Simulation summary

Formula & Symmetry & System & Theory & Isotropic part of the nitrogen-14 hyperfine tensor [MHz] & Dipolar hyperfine coupling T of ¹⁴N (A∥ = A_iso + 2T) [MHz] & Spin density integrated over the atom's Voronoi cell [electrons] & Integrated s spin density inside the atomic PAW sphere [electrons] & p-projected spin magnetization within the atom's PAW sphere [electrons] \\
\hline
wurtzite AlN & P63mc & Li on Al's site next to O on N's site, charge 0, spin 1/2, about Cs symmetry, nucleus: N with 3 Al at 1.82 to 1.85 Å and 1 Li at 1.92 Å, 3.31 Å from the atom with the most spin, mean of 2 alike & DFT-HSE06 & 3.63 & 2.31 & 0.043 & 0.002 & 0.030 \\